* SnCuAsS₄ [Imma]: r²SCAN band gap pressure coefficient 4.3 meV/GPa, calculated dE_g/d ln V -0.34 eV, calculated volume deformation potential of the minimum direct band gap -2.45 eV, bulk modulus (K) 78.3 GPa
* NaNiUSe₃ (sodium nickel uranium selenide) [Cmcm]: r²SCAN modulus of the Ni atomic spin moment with SO coupling 0.80 Bohr magnetons, modulus of the U atomic spin moment with SO coupling 1.81 Bohr magnetons, total spin magnetic moment with spin-orbit coupling 0.91 μB per formula unit
* TiTa3Fe4 [P4/mmm]: r²SCAN unscreened Drude plasma frequency ħω_p 4.48 eV, unscreened plasma energy (minimum over polarisation directions) 3.63 eV, lowest volume plasmon energy Ep 20.94 eV, solar absorptance at zero transmittance 43 %, T_lum (film thickness 10 nm) 19 %, width of the energy range where the principal components of Re ε differ in sign 0.00 eV
* C6H4BrNO2Pb [C2/c]: r²SCAN+rVV10 energy above the convex hull 196 meV per atom, E_coh per atom 5.10 eV/atom, ρ_calc 3.55 g/cm^3, SOC-corrected formation energy -0.371 eV/atom